DFT results

| Formula | Space group | Method | Electron effective mass [electron masses] |
|---|---|---|---|
| C3H6N2O2S | P21/c | r²SCAN+rVV10 | 2.80 |